First-principles data

1. CoAl5(BO3)6 in P-3, trigonal: r²SCAN total magnetic moment per atom 0.0 μB per atom
2. CsTlZnSiTe4 in C2/c, temperature: 300: r²SCAN lattice thermal conductivity along the c axis at 300 K (BTE, r2SCAN) 0.18 W/mK
3. Ba2La2Nd2Mg3HfTa2O18 in P2_1/c, monoclinic: r²SCAN phonon thermal conductivity κph in the direction where it is highest, from the Boltzmann equation with r2SCAN at 600 K 1.45 W/mK
4. SrAg6Al4Ge2O12 in C2/m, compare: mixture: LDA against the same mixture relaxed again energy above the competing phase assemblage in the local-density approximation 23 meV/atom
5. Dy6Ga3Sn7 in P-6, hexagonal: r²SCAN line resistivity at 8 nm linewidth and 300 K (square cross-section, r2SCAN) 45.4 μΩ-cm
6. Sc9Ta3Mo8Ge4Si12 in Pm, monoclinic, element: Ge: a learned potential, harmonic, on a structure that the potential relaxed and DFT didn't wavenumber of the lowest-lying q = 0 optical phonon computed with an ML potential (negative for an unstable mode) 77 cm⁻¹, maximum phonon frequency at Γ from a machine-learned interatomic potential (no NAC) 423 cm⁻¹, lowest cell-doubling zone-boundary phonon frequency (MLIP, imaginary modes shown as negative) 46 cm⁻¹, largest imaginary phonon frequency from a machine-learning potential (given as negative, 0 if none) 0 cm⁻¹, maximum phonon frequency (machine-learning potential) 425 cm⁻¹, average phonon frequency from a machine-learning interatomic potential 247 cm⁻¹
7. PbAl9P9Te2S36 in P1: HSE06 with spin-orbit coupling fraction of the CBM spin texture along a single axis (HSE06) 100 %, HSE06 spin splitting at the conduction band minimum 387 meV, HSE06 band-gap energy (SOC included) 1.50 eV, proportion of spin along one axis at the top of the valence band (HSE06 functional) 92 %, VBM spin splitting (HSE06) 60 meV, coefficient of the k-linear term in the valence-band-edge spin splitting calculated with HSE06 0.40 eV Å
8. CaNiO2 in R-3m, rhombohedral: r²SCAN modulus of rigidity 88 GPa, Young modulus 222 GPa